Calculated properties

Q: What does r2SCAN meta-GGA give for TiV$_5$ in No. 65?
A: The mean density of states in a window of roughly ±0.2 eV centred on E$_F$ is 1.618 states/eV per atom, the shear modulus (VRH average) is 34.03 GPa, the Young's modulus (Voigt–Reuss–Hill average) is 95.79 GPa, the Hill-averaged Poisson ratio is 0.407, the longitudinal wave velocity of the polycrystalline aggregate is 6.009 km/s and the shear sound speed (polycrystalline) is 2.375 km/s.